monoclinic hafnia, interstitial titanium atom (Ti_i), charge +1, spin 1/2, about Ci symmetry, nucleus: O with 4 Hf at 2.15 to 2.29 Å, 3.13 Å from the atom with the most spin, mean of 2 alike / r²SCAN on HSE06 geometries / quadrupole coupling eQVzz/h of ¹⁷O 0.59 MHz / net spin on the atom (in its Voronoi cell) 0.030 electrons